Simulation summary

interstitial O in a stack of amorphous SiO2 between Mo(110) electrodes with 1.8 more O per nm², 3.3 Å inside the electrode from interface 1, 8.9×10¹³ per cm² by r2SCAN (remark: one site in one model; includes a wider rearrangement of the stack; only its sign was checked against measurements) -> change in electron barrier height, ΔΦB,n (positive = higher EWF) -0.06 eV
Mg on Hf's site in a stack of monoclinic HfO₂(010) between TiN(001) electrodes, 3.2 Å from the electrode's outer plane at interface 1, in the monoclinic HfO2, at a site bonded to 7 O, 9.4×10¹³ per cm² by HSE06 (remark: one site in one model; only its sign was checked against measurements) -> change in electron barrier height, ΔΦB,n (positive = higher EWF) 0.44 eV
interstitial O in a TiN(001)/a-ZrO₂/TiN(001) stack, 2.0 Å from the electrode's outer plane at interface 2, 8.6×10¹³ per cm² by HSE06 (remark: one site in one model; the defect moves or rebonds away from this site; includes a wider rearrangement of the stack; the oxide holds a little charge at the Fermi level; only its sign was checked against measurements) -> change in electron barrier height, ΔΦB,n (positive = higher EWF) -0.18 eV
Ta site occupied by Al in a stack of amorphous HfO₂ between two TaN(001) contacts with an extra 4.8 O per nm², in the electrode's outer plane at interface 1, at a site bonded to 5 N + 1 O, 8.0×10¹³ per cm² by r2SCAN (remark: one site in one model; only its sign was checked against measurements) -> change in electron barrier height, ΔΦB,n (positive = higher EWF) 0.02 eV
O_i defect in an MIM stack, Pt(111)/a-ZrO₂/Pt(111), 1.1 Å from the electrode's outer plane at interface 1, 9.9×10¹³ per cm² by LAK (remark: one site in one model; run without spin; only its sign was checked against measurements) -> change in electron barrier height, ΔΦB,n (positive = higher EWF) -0.01 eV
O on N's site in a stack of amorphous HfO2 and amorphous SiO2 between TiN(001) electrodes with 1.7 more O per nm², in the electrode's outer plane at interface 1 (with the amorphous HfO2), at a site bonded to 5 Ti, 8.6×10¹³ per cm² by r2SCAN (remark: one site in one model; only its sign was checked against measurements) -> change in electron barrier height, ΔΦB,n (positive = higher EWF) -0.04 eV
interstitial Cl in a stack of amorphous Al2O3 between Mo(110) electrodes with 6.2 more O per nm², 2.2 Å from the electrode's outer plane at interface 1, 8.9×10¹³ per cm² by HSE06 (remark: one site in one model; includes another atom's leaving its site; another form of the defect shifts it differently; only its sign was checked against measurements) -> change in electron barrier height, ΔΦB,n (positive = higher EWF) 0.38 eV
H_O in the Ru(0001)/a-Al₂O₃/Ru(0001) stack, 1.1 Å from the electrode's outer plane at interface 1, at a site bonded to 2 Al + 1 Ru, 10.5×10¹³ per cm² by r2SCAN (remark: one site in one model; the defect moves or rebonds away from this site; only its sign was checked against measurements) -> change in electron barrier height, ΔΦB,n (positive = higher EWF) -0.51 eV
interstitial O in a stack of amorphous Al2O3 between TaN(001) electrodes, 2.9 Å inside the electrode from interface 1, 8.0×10¹³ per cm² by PBEsol (remark: one site in one model; the defect moves or rebonds away from this site; includes a wider rearrangement of the stack; another form of the defect shifts it differently; only its sign was checked against measurements) -> change in electron barrier height, ΔΦB,n (positive = higher EWF) 0.28 eV
oxygen vacancy in a metal-insulator-metal structure with amorphous HfO₂ and Pt(111) electrodes, 2.1 Å from the electrode's outer plane at interface 2, at a site bonded to 2 Hf + 1 Pt, 9.9×10¹³ per cm² by HSE06 (remark: one site in one model; run without spin; only its sign was checked against measurements) -> change in electron barrier height, ΔΦB,n (positive = higher EWF) 0.02 eV
interstitial O in a stack of amorphous Ta2O5 between TiN(001) electrodes, 1.9 Å from the electrode's outer plane at interface 1, 8.6×10¹³ per cm² by r2SCAN (remark: one site in one model; the defect moves or rebonds away from this site; another form of the defect shifts it differently; the oxide holds a little charge at the Fermi level; only its sign was checked against measurements) -> change in electron barrier height, ΔΦB,n (positive = higher EWF) 0.05 eV
Si substituting for Al in a stack of amorphous Al₂O₃ sandwiched between W(110) electrodes, with 6.2 nm⁻² of excess O, 3.1 Å from the electrode's outer plane at interface 1, in the amorphous Al2O3, at a site bonded to 4 O, 8.8×10¹³ per cm² by LAK (remark: one site in one model; only its sign was checked against measurements) -> change in electron barrier height, ΔΦB,n (positive = higher EWF) -0.20 eV
Si site occupied by La in a stack of amorphous SiO₂ between two TaN(001) contacts with an extra 4.0 O per nm², 3.7 Å from the electrode's outer plane at interface 1, in the amorphous SiO2, at a site bonded to 4 O, 8.0×10¹³ per cm² by PBEsol (remark: one site in one model; includes another atom's leaving its site; only its sign was checked against measurements) -> change in electron barrier height, ΔΦB,n (positive = higher EWF) -0.62 eV
interstitial N in a stack of orthorhombic Hf0.5Zr0.5O2 between TiN(111) electrodes with 5.6 more O per nm², 1.5 Å from the electrode's outer plane at interface 1, 6.3×10¹³ per cm² by HSE06 (remark: one site in one model; the defect moves or rebonds away from this site; run without spin; only its sign was checked against measurements) -> change in electron barrier height, ΔΦB,n (positive = higher EWF) 0.12 eV
N-for-O substitution in the Ru(0001)/a-SiO₂/Ru(0001) stack (excess O: 1.1 nm⁻²), 4.4 Å from the electrode's outer plane at interface 1, in the amorphous SiO2, at a site bonded to 2 Si, 10.5×10¹³ per cm² by HSE06 (remark: one site in one model; includes a false magnetism of the electrode; only its sign was checked against measurements) -> change in electron barrier height, ΔΦB,n (positive = higher EWF) 2.19 eV
interstitial carbon in an m-HfO₂(001) stack contacted on both sides by Ti₃AlC(001) electrodes, in the electrode's outer plane at interface 1, 7.5×10¹³ per cm² by PBEsol (remark: one site in one model; the oxide holds a little charge at the Fermi level; only its sign was checked against measurements) -> change in electron barrier height, ΔΦB,n (positive = higher EWF) 0.02 eV
Si site occupied by La in a stack of amorphous SiO₂ between two TiN(001) contacts with an extra 1.7 O per nm², 2.9 Å from the electrode's outer plane at interface 1, at a site bonded to 1 N + 3 O, 8.6×10¹³ per cm² by HSE06 (remark: one site in one model; the defect moves or rebonds away from this site; another form of the defect shifts it differently; only its sign was checked against measurements) -> change in electron barrier height, ΔΦB,n (positive = higher EWF) -0.34 eV
H on O's site in a stack of amorphous HfO2 between W(110) electrodes with 6.2 more O per nm², 1.3 Å from the electrode's outer plane at interface 1, at a site bonded to 1 Hf + 2 W, 8.8×10¹³ per cm² by LAK (remark: one site in one model; only its sign was checked against measurements) -> change in electron barrier height, ΔΦB,n (positive = higher EWF) -0.07 eV
C on O's site in a stack of amorphous HfO2 between Ru(0001) electrodes, 1.3 Å from the electrode's outer plane at interface 1, at a site bonded to 3 Hf + 1 Ru, 10.5×10¹³ per cm² by r2SCAN (remark: one site in one model; the defect moves or rebonds away from this site; includes another atom's leaving its site; includes a wider rearrangement of the stack; only its sign was checked against measurements) -> change in electron barrier height, ΔΦB,n (positive = higher EWF) 0.12 eV
O-for-N substitution in the TiN(001)/a-Al₂O₃/TiN(001) stack, 4.2 Å inside the electrode from interface 1, at a site bonded to 6 Ti, 8.6×10¹³ per cm² by r2SCAN (remark: one site in one model; only its sign was checked against measurements) -> change in electron barrier height, ΔΦB,n (positive = higher EWF) 0.03 eV
O vacancy in a stack of orthorhombic Hf0.5Zr0.5O2 between W(001) electrodes, 4.0 Å from the electrode's outer plane at interface 2, in the orthorhombic Hf0.5Zr0.5O2, at a site bonded to 1 Hf + 2 Zr, 7.5×10¹³ per cm² by LAK (remark: one site in one model; only its sign was checked against measurements) -> change in electron barrier height, ΔΦB,n (positive = higher EWF) -0.04 eV